{"compound": "rock-salt Al₀.₈₃Sc₀.₁₇N doped with 16.7 at.% Lu (cation basis)", "system": "stress-free, one quasi-random Al32Sc8Lu8N48 cell", "method": "HSE06 on r2SCAN+rVV10 geometries", "remark": "the same calculation in r2SCAN+rVV10 missed its lab check", "relative energy (wurtzite phase = 0) [meV per formula unit]": 184.5}
{"compound": "zb-Al₀.₈₃Sc₀.₁₇N:Ga with Ga on 8.33% of cation sites", "system": "stress-free, one quasi-random Al36Sc8Ga4N48 cell", "method": "HSE06 on r2SCAN+rVV10 geometries", "remark": "not checked against measurements", "relative energy (wurtzite phase = 0) [meV per formula unit]": 73.6}
{"compound": "rock-salt GaN doped with 29.2 at.% Sc (cation basis)", "system": "stress-free, one quasi-random Ga34Sc14N48 cell", "method": "HSE06 on r2SCAN+rVV10 geometries", "remark": "the same calculation in r2SCAN+rVV10 missed its lab check", "relative energy (wurtzite phase = 0) [meV per formula unit]": 473.7}
{"compound": "zinc blende GaN with Nd on 16.7% of the cation sites", "system": "stress-free, one quasi-random Ga40Nd8N48 cell", "method": "PBEsol", "remark": "not checked against measurements", "relative energy (wurtzite phase = 0) [meV per formula unit]": 40.1}
{"compound": "GaN with 18.8% cation-site Zr doping compensated by 6.25% cation-site vacancies in the layered-hexagonal (h-BN-type) phase, layers held planar", "system": "stress-free, one quasi-random Ga36Zr9N48 cell", "method": "r2SCAN+rVV10", "remark": "not checked against measurements", "relative energy (wurtzite phase = 0) [meV per formula unit]": 277.5}
{"compound": "zinc and molybdenum co-doped GaN, rocksalt phase, at 6.25% and 2.08% of the cation sites, respectively", "system": "stress-free, one quasi-random Ga44Zn3MoN48 cell", "method": "HSE06 on r2SCAN+rVV10 geometries", "remark": "the same calculation in r2SCAN+rVV10 missed its lab check", "relative energy (wurtzite phase = 0) [meV per formula unit]": 883.3}
{"compound": "rock-salt Al₀.₆₇Sc₀.₃₃N doped with 12.5 at.% Gd (cation basis)", "system": "stress-free, one quasi-random Al26Sc16Gd6N48 cell", "method": "PBEsol", "remark": "the same calculation in r2SCAN+rVV10 missed its lab check", "relative energy (wurtzite phase = 0) [meV per formula unit]": 98.2}
{"compound": "rock-salt Al₀.₇₅Sc₀.₂₅N doped with 16.7 at.% Gd (cation basis)", "system": "stress-free, one quasi-random Al28Sc12Gd8N48 cell", "method": "r²SCAN", "remark": "the same calculation in r2SCAN+rVV10 missed its lab check", "relative energy (wurtzite phase = 0) [meV per formula unit]": 235.9}
{"compound": "zinc blende Al0.83Sc0.17N with Y on 12.5% of the cation sites", "system": "stress-free, one quasi-random Al34Sc8Y6N48 cell", "method": "LDA", "remark": "not checked against measurements", "relative energy (wurtzite phase = 0) [meV per formula unit]": 100.1}
{"compound": "rock-salt AlN doped with 33.3 at.% Yb (cation basis)", "system": "stress-free, one quasi-random Al32Yb16N48 cell", "method": "HSE06 on r2SCAN+rVV10 geometries", "remark": "the same calculation in r2SCAN+rVV10 missed its lab check", "relative energy (wurtzite phase = 0) [meV per formula unit]": 280.5}
{"compound": "AlN:Ca,O (layered hexagonal, planarity enforced, Ca = 4.17% of cations, O = 4.17% of anions)", "system": "stress-free, one quasi-random Al46Ca2N46O2 cell", "method": "r2SCAN+rVV10", "remark": "not checked against measurements", "relative energy (wurtzite phase = 0) [meV per formula unit]": 212.2}
{"compound": "layered hexagonal (held flat) Al0.75Sc0.25N with compensating vacancies on 4.17% of the cation sites and compensating vacancies on 4.17% of the N sites", "system": "stress-free, one quasi-random Al34Sc12N46 cell", "method": "LDA", "remark": "not checked against measurements", "relative energy (wurtzite phase = 0) [meV per formula unit]": 31.2}
{"compound": "(Zn, Zr) co-doped layered hexagonal GaN with 12.5% Zn and 12.5% Zr on the cation sites, layers held flat", "system": "stress-free, one quasi-random Ga36Zn6Zr6N48 cell", "method": "PBEsol", "remark": "not checked against measurements", "relative energy (wurtzite phase = 0) [meV per formula unit]": 291.1}
{"compound": "planar-constrained hexagonal h-Al₀.₇₅Sc₀.₂₅N with 16.7% of the cations replaced by In", "system": "stress-free, one quasi-random Al28Sc12In8N48 cell", "method": "r²SCAN", "remark": "not checked against measurements", "relative energy (wurtzite phase = 0) [meV per formula unit]": 185.5}
{"compound": "layered hexagonal (held flat) AlN with In on 25% of the cation sites, with the dopants confined to every second basal plane", "system": "stress-free, Al36In12N48 cell", "method": "LDA", "remark": "not checked against measurements", "relative energy (wurtzite phase = 0) [meV per formula unit]": 354.2}
{"compound": "planar-constrained hexagonal h-AlN with 33.3% of the cations replaced by Gd", "system": "stress-free, one quasi-random Al32Gd16N48 cell", "method": "HSE06 on r2SCAN+rVV10 geometries", "remark": "not checked against measurements", "relative energy (wurtzite phase = 0) [meV per formula unit]": 243.1}
{"compound": "Zn-doped Al₀.₇₅Sc₀.₂₅N in the planar-constrained layered hexagonal phase (12.5% cation substitution, compensating vacancies at 4.17% of N sites)", "system": "stress-free, one quasi-random Al30Sc12Zn6N46 cell", "method": "HSE06 on r2SCAN+rVV10 geometries", "remark": "not checked against measurements", "relative energy (wurtzite phase = 0) [meV per formula unit]": 80.6}
{"compound": "Al₀.₆₇Sc₀.₃₃N with 18.8% cation-site Ge doping compensated by 6.25% cation-site vacancies in the layered-hexagonal (h-BN-type) phase, layers held planar", "system": "stress-free, one quasi-random Al20Sc16Ge9N48 cell", "method": "r2SCAN+rVV10", "remark": "not checked against measurements", "relative energy (wurtzite phase = 0) [meV per formula unit]": 121.1}
{"compound": "planar-constrained hexagonal h-Al₀.₈₃Sc₀.₁₇N with 2.08% of the cations replaced by Lu", "system": "stress-free, one quasi-random Al39Sc8LuN48 cell", "method": "r²SCAN", "remark": "not checked against measurements", "relative energy (wurtzite phase = 0) [meV per formula unit]": 152.9}
{"compound": "planar-constrained hexagonal h-Ga₀.₇₅Sc₀.₂₅N with 2.08% of the cations replaced by Lu", "system": "stress-free, one quasi-random Ga35Sc12LuN48 cell", "method": "LDA", "remark": "not checked against measurements", "relative energy (wurtzite phase = 0) [meV per formula unit]": 239.3}
{"compound": "zinc blende Al0.67Sc0.33N with Be on 12.5% of the cation sites and compensating vacancies on 4.17% of the N sites", "system": "stress-free, one quasi-random Al26Sc16Be6N46 cell", "method": "r²SCAN", "remark": "not checked against measurements", "relative energy (wurtzite phase = 0) [meV per formula unit]": 97.1}
{"compound": "zinc blende GaN with In on 50% of the cation sites", "system": "stress-free, one quasi-random Ga24In24N48 cell", "method": "LDA", "remark": "not checked against measurements", "relative energy (wurtzite phase = 0) [meV per formula unit]": 10.1}
{"compound": "planar-constrained hexagonal h-Ga₀.₇₅Sc₀.₂₅N with 33.3% of the cations replaced by Al", "system": "stress-free, one quasi-random Ga20Al16Sc12N48 cell", "method": "HSE06 on r2SCAN+rVV10 geometries", "remark": "not checked against measurements", "relative energy (wurtzite phase = 0) [meV per formula unit]": 213.4}
{"compound": "rock salt AlN with Ca on 25% of the cation sites and Zr on 25% of the cation sites", "system": "stress-free, one quasi-random Al24Ca12Zr12N48 cell", "method": "r2SCAN+rVV10", "remark": "this method missed its lab check", "relative energy (wurtzite phase = 0) [meV per formula unit]": 87.3}
{"compound": "zb-AlN:Sb with Sb on 25% of cation sites", "system": "stress-free, one quasi-random Al36Sb12N48 cell", "method": "LDA", "remark": "not checked against measurements", "relative energy (wurtzite phase = 0) [meV per formula unit]": 41.3}
{"compound": "layered hexagonal (held flat) Al0.83Sc0.17N with Gd on 12.5% of the cation sites", "system": "stress-free, one quasi-random Al34Sc8Gd6N48 cell", "method": "HSE06 on r2SCAN+rVV10 geometries", "remark": "not checked against measurements", "relative energy (wurtzite phase = 0) [meV per formula unit]": 160.5}
{"compound": "Ca-doped Al₀.₇₅Sc₀.₂₅N in the planar-constrained layered hexagonal phase (6.25% cation substitution, compensating vacancies at 2.08% of N sites)", "system": "stress-free, one quasi-random Al33Sc12Ca3N47 cell", "method": "HSE06 on r2SCAN+rVV10 geometries", "remark": "not checked against measurements", "relative energy (wurtzite phase = 0) [meV per formula unit]": 82.2}
{"compound": "planar-constrained hexagonal h-Al₀.₆₇Sc₀.₃₃N with 12.5% of the cations replaced by La", "system": "stress-free, one quasi-random Al26Sc16La6N48 cell", "method": "HSE06 on r2SCAN+rVV10 geometries", "remark": "not checked against measurements", "relative energy (wurtzite phase = 0) [meV per formula unit]": 132.2}
{"compound": "rock salt Al0.67Sc0.33N with Zn on 4.17% of the cation sites and Ti on 4.17% of the cation sites", "system": "stress-free, one quasi-random Al28Sc16Ti2Zn2N48 cell", "method": "PBEsol", "remark": "the same calculation in r2SCAN+rVV10 missed its lab check", "relative energy (wurtzite phase = 0) [meV per formula unit]": 21.1}
{"compound": "zinc blende GaN with Mg on 16.7% of the cation sites and Hf on 16.7% of the cation sites", "system": "stress-free, one quasi-random Ga32Mg8Hf8N48 cell", "method": "r²SCAN", "remark": "not checked against measurements", "relative energy (wurtzite phase = 0) [meV per formula unit]": 26.1}
{"compound": "planar-constrained hexagonal h-AlN with 45.8% of the cations replaced by Sc", "system": "stress-free, one quasi-random Al26Sc22N48 cell", "method": "r²SCAN", "remark": "not checked against measurements", "relative energy (wurtzite phase = 0) [meV per formula unit]": 31.9}
{"compound": "AlN with 6.25% cation-site Si doping compensated by 2.08% cation-site vacancies in the layered-hexagonal (h-BN-type) phase, layers held planar", "system": "stress-free, one quasi-random Al44Si3N48 cell", "method": "r2SCAN+rVV10", "remark": "not checked against measurements", "relative energy (wurtzite phase = 0) [meV per formula unit]": 217.0}